## CoSi₂ (Fm-3m), (111) cleavage with Cr replacing Co atoms at the fracture plane, fluorite (C1) structure, 2.05 Cr atoms/nm², i.e. 1 per 4 primitive cells of the cleavage plane, no net charge in the cell, fracture between atomic planes separated by 1.53 Å, both surfaces terminated by Si
r2SCAN meta-GGA results
remark: not checked against measurements
change in relaxed cleavage energy per chromium atom (energy of segregation from the crystal to the cleaved surface, negative means embrittlement): -0.76 eV
relaxed (W_sep − W_sep,pure)/W_sep,pure: -7.4 %
relaxed cleavage energy (sum over both faces): 3.11 J/m²